Computed values

copper sulfide CuS₂ (space group No. 205), (001) slab, thickness t = 5.7 Å / DFT-LDA / γ_surf: 0.49 J/m²
InGaNAs(112̄0) slab (space group No. 156), thickness t = 5.7 Å / DFT (PBE) / γ_surf: 0.56 J/m²
RuNiSi2 (space group P4/mmm), (110) surface, 6.2 Å film / r2SCAN meta-GGA (remark: doubtful: it includes the strain energy of another functional's geometry) / γ_surf: 1.10 J/m²
titanium vanadium silicide TiVSi₂ (space group No. 65), (010) slab, thickness t = 8.4 Å / PET-OMat-S (machine-learned potential) / γ_surf: 1.07 J/m²
zirconium titanium carbide Zr₃Ti₂C₅ (space group No. 12), (010) slab, thickness t = 9.2 Å / DFT (PBE) / γ_surf: 1.53 J/m²
silver copper sulfide AgCuS (space group No. 63), (100) slab, thickness t = 7.8 Å / DFT (PBE) / γ_surf: 0.24 J/m²
strontium magnesium tungsten oxide Sr₂MgWO₆ (space group No. 87), (100) slab, thickness t = 8.3 Å / DFT (PBE) (remark: doubtful: it includes the strain energy of another functional's geometry) / γ_surf: 1.30 J/m²
antifluorite Mg₂Sn(111) slab, thickness t = 15.7 Å / DFT (PBE) / γ_surf: 0.44 J/m²
In₃Ga₂P₃As₂(010) slab (space group No. 8), thickness t = 6.2 Å / DFT (PBE) / γ_surf: 0.58 J/m²
brookite TiO₂(010) slab, thickness t = 4.6 Å / Buckingham (force field) / γ_surf: 2.11 J/m²; vs experiment: TiO2 (brookite, Pbca): mean surface energy = 1 J/m² (calorimetry)
ilmenite-type MgSnO₃(0001) slab, thickness t = 4.7 Å / DFT (PBEsol) / γ_surf: 0.95 J/m²
rock-salt AlN(001) slab, thickness t = 10.1 Å / DFT (PBE) / γ_surf: 1.33 J/m²
K2NiF4-type Sr₂VO₄(001) slab, thickness t = 12.6 Å / AM05 (remark: doubtful: it includes the strain energy of another functional's geometry) / γ_surf: 0.69 J/m²
FeSi-type RuSi (space group P213), (001) surface, 7.0 Å film / WC (remark: doubtful: it includes the strain energy of another functional's geometry) / γ_surf: 2.39 J/m²
tungsten molybdenum silicide W₂MoSi₆ (space group No. 69), (100) slab, thickness t = 9.1 Å / DFT (PBE) / γ_surf: 2.23 J/m²
lithium aluminum bromide LiAlBr₄ (space group No. 65), (100) slab, thickness t = 8.4 Å / PW91 (remark: doubtful: it includes the strain energy of another functional's geometry) / γ_surf: 0.26 J/m²